- individual S adatom on monolayer graphene: r2SCAN+rVV10 distance to the closest C atom at the transition state for the easiest surface hop 1.94 angstrom, saddle-point height over the outermost atom of the clean surface, lowest-energy hopping path 2.28 angstrom, Bader charge at the transition state for the most favourable hop -0.33 e, absolute Hirshfeld spin moment of the adatom at the saddle point of the easiest hop 0.00 μB